MACE-MPA-0 (machine-learned potential) gives Al6Sb5As (P-62m) a shear sound speed (polycrystalline) of 1.861 km/s and an elastic Debye temperature θ_D of 220.2 K.

DFT (PBEsol) predicts that CaIrSn (P4/nmm) has an atomic volume of 22.6 Å³/atom.

PBEsol+D3(BJ) gives neutral Ga on the As site (site 3 of 3) in monoclinic GaAl5P3As3 (Pm, monoclinic) (24 atoms per supercell, pure elements as reference) (remark: doubtful: it includes the strain energy of another functional's geometry) an E_form of 2.85 eV.

optB88-vdW gives Sr substituting for La (site 2 of 2) in La5GaTe8 (I-4) (1 in 10) (remark: doubtful: it includes the strain energy of another functional's geometry) a substitution energy E_sub of 0.76 eV.

mTASK predicts that a substitutional Hg impurity at the Ag site in monoclinic AgMnBr3 (C2/m, monoclinic) (doped with 16.7% mercury) has a net μ_spin per cell of 29 μ_B and a largest local magnetic moment (spin contribution) of 4.663 μ_B.

PET-OMat-S (machine-learned potential) gives the tetragonal CrAu8 (110) surface (I4/mmm, tetragonal) (12.2 Å thick) an E_surf of 0.80 J/m².

DFT (PBEsol) gives rhombohedral strontium zinc oxide (SrZnO2) (R-3m, rhombohedral) a K_0 of 67 GPa.

HSEsol gives the orthorhombic YIrZn (100) surface (Cmcm, orthorhombic) (4.1 Å thick) a calculated band gap of 0.00 eV.

DFT (PBEsol) predicts that MgYHgTl (F-43m) has a Voigt–Reuss–Hill shear modulus of 21.52 GPa, a Hill Young's modulus E_H of 57.88 GPa, an elastic tensor component C11 of 85.09 GPa, an elastic tensor component C12 of 50.81 GPa, an elastic tensor component C44 of 25.05 GPa and a Poisson's ratio (Voigt–Reuss–Hill average) of 0.345.

r2SCAN meta-GGA predicts that a neutral Te-site vacancy (site 3 of 3) in a sheet of bismuth telluride (Bi2Te3) (30-atom simulation cell) has a thickness d from the bottommost to the topmost atom of 6.567 Å, an average nearest-neighbor outward relaxation at the defect site of -0.135 Å and a maximum host-atom displacement of 0.243 Å.

DFT (PBEsol) gives the tetragonal Sc2FeAl4Ge2 (100) surface (I4/mmm, tetragonal) (4.0 Å thick) an E_surf of 1.60 J/m².

HSEsol gives the orthorhombic AgCu2Al (100) surface (Pmmn, orthorhombic) (8.6 Å thick) a calculated band gap of 0.00 eV.

vdW-DF2 predicts that trigonal Ti2AgCu3 (P3m1, trigonal) has a N(E) within ~0.2 eV of E_F of 0.808 states/eV per atom.

r²SCAN+rVV10 gives the trigonal CoAg (10-10) surface (P-3m1, trigonal) (7.0 Å thick) (remark: doubtful: it includes the strain energy of another functional's geometry) an E_surf of 1.37 J/m².

optB88-vdW predicts that P substituting for S (site 1 of 7) in TaMo3S7Te (P3m1) (1 in 28) has a N(E) within ~0.4 eV of E_F of 0.248 states/eV per atom.

r2SCAN meta-GGA predicts that a neutral Sr-site vacancy (next to 12 Pd, 3 Sr and 1 Y) in monoclinic Sr3YPd8 (Cm, monoclinic) (36-atom simulation cell) has a N(E) within ~0.4 eV of E_F of 0.455 states/eV per atom.

r2SCAN meta-GGA gives a substitutional Pb impurity at the Ga site in rhombohedral Pd4Ga3Ge (R3, rhombohedral) (1 in every 12 substituted) a N(E) within ~0.4 eV of E_F of 0.253 states/eV per atom.

DFT (PBEsol) predicts that the orthorhombic Gd2B3C2 (010) surface (Cmmm, orthorhombic) (13.6 Å thick) has a N(E) within ~0.2 eV of E_F of 0.389 states/eV per atom, an electron spin polarization in an energy window around E_F of -16.93 % and a largest local magnetic moment (spin contribution) of 6.939 μ_B.

r2SCAN meta-GGA gives the orthorhombic La3GeS2 (010) surface (Immm, orthorhombic) (8.9 Å thick) an average nearest-neighbor distance of 2.950 Å, a height difference between the highest and lowest nuclei in the film of 6.079 Å and a shortest interatomic contact of 2.885 Å.

HSE03 gives Sb substituting for Pb in a sheet of PbFAt (1 in 8) a calculated widest band gap in the vicinity of the Fermi level of 1.131 eV, a calculated highest occupied to lowest unoccupied eigenvalue gap of 1.131 eV, a net μ_spin per cell of 1 μ_B and a largest local magnetic moment (spin contribution) of 0.567 μ_B.

HSE06 hybrid DFT gives a neutral S-site vacancy (5-fold site) in orthorhombic Sr2SiS4 (Ama2, orthorhombic) (28-atom simulation cell) an average nearest-neighbor outward relaxation at the defect site of -0.331 Å and a maximum host-atom displacement of 0.395 Å.

HSEsol gives the (100) surface plane of orthorhombic bismuth phosphate (BiPO4) (Cmcm, orthorhombic) (3.5 Å thick) (remark: doubtful: it includes the strain energy of another functional's geometry) an E_surf of 0.43 J/m².

MS-PBEl predicts that a neutral Pu-site vacancy in C15 PuRh2 (24-atom simulation cell) has a N(E) within ~0.4 eV of E_F of 2.096 states/eV per atom, an electron spin polarization in an energy window around E_F of 78.92 %, a net μ_spin per cell of 31.21 μ_B and a largest local magnetic moment (spin contribution) of 4.997 μ_B.

DFT (PBEsol) predicts that hexagonal Ti6SnSb2 (P-62m, hexagonal) has a ΔH_f of -0.43 eV per atom.